## BBePS (space group Pmn2_1, orthorhombic)
HSE06 results
net magnetic moment: 0.00 μB/atom

## SrSn2P2 (space group R-3m)
r2SCAN+rVV10 results
shear modulus: 38 GPa
Young's modulus: 91 GPa

## KPbSb (space group Pnma, orthorhombic), (001) facet
r2SCAN results
ionization energy: 2.97 eV

## ordered Cs0.5Rb0.5Bi (space group P2_1, monoclinic), temperature: 300
Boltzmann equation in PET-MAD, on a structure that the potential relaxed and DFT didn't results
mean width of the phonons, as a share of their frequency, at 300 K by the Boltzmann equation in a learned potential: 9.17 %

## Ag3RbSc2Te5 (space group Cmcm, orthorhombic)
r2SCAN results
formation energy: -0.90 eV/atom

## BeSiP2 (space group P-4m2), temperature: 300
r2SCAN results
lattice thermal conductivity along c at 300 K by the Boltzmann equation in r2SCAN: 115.27 W/(m K)

## Br4CdMn2Pb2Se3 (space group C2/m, monoclinic)
r2SCAN+U+rVV10 results
density: 6.27 g/cm³
energy above competing phases: 32 meV/atom

## InRhS3 (space group I4_1/amd, tetragonal)
r2SCAN results
volume: 20.9 Å³/atom

## AsSSc (space group C2/m, monoclinic)
r2SCAN results
calculated band gap: 0.00 eV

## CdBe2Te3 (space group P42/mnm)
r2SCAN+rVV10 with the gap of HSE06, with independent particles results
highest principal long-wave refractive index: 2.61
energy of the single oscillator that stands for its dispersion: 5.4 eV

## CuOTl (space group I-4m2, tetragonal)
r2SCAN+U results
bulk modulus: 29 GPa

## Cu3In6SiTe13Tl (space group P1, triclinic)
r2SCAN+rVV10 results
net magnetic moment: 0.00 μB/atom